DFT results

- Zn6PbS6Se (space group No. 160): DFT-r2SCAN lowest optical phonon at the zone centre (negative if imaginary) -26.17 cm⁻¹
- ZnCdHgAsI3 (space group Pm): PBEsol+D3(BJ) hole mass (harmonic mean over directions) 0.401 m_e
- Zr6PtZn (space group No. 200): DFT-r2SCAN density of states within about 0.2 eV of the Fermi level 1.194 states/eV per atom
- LaHfTaO6 (space group No. 102): DFT-PBEsol lowest optical phonon at the zone centre (negative if imaginary) -41.86 cm⁻¹, mean electronic relative permittivity 4.940, long-wavelength refractive index (mean over directions) 2.223, birefringence (extraordinary less ordinary index) 0.058
- V2CoSi2 (space group No. 71): PET-OMat-S (machine-learned potential) lowest optical phonon at the zone centre (negative if imaginary) 128.6 cm⁻¹
- SrCaAu2As2 (space group No. 44): optPBE-vdW energy of formation -0.92 eV per atom
- LaPt3Cu2 (space group P6/mmm), on the lattice of LaNi3Cu2: SG4 density of states within about 0.2 eV of the Fermi level 0.488 states/eV per atom
- CsHSe (space group No. 11): r2SCAN0 calculated band gap 4.63 eV